Simulation summary

LDA gives N<sub>C</sub> (3-fold site) in monoclinic Cr<sub>2</sub>Y<sub>2</sub>C<sub>3</sub> (C2/m) (1 in 12) an electronic density of states near the Fermi level (within about 0.4 eV) of 0.621 states/eV per atom. r²SCAN gives neutral V<sub>Y</sub> in tetragonal Zn<sub>2</sub>Ru<sub>2</sub>YC (P4/mmm) (24-atom cell) an electronic density of states near the Fermi level (within about 0.4 eV) of 0.481 states/eV per atom.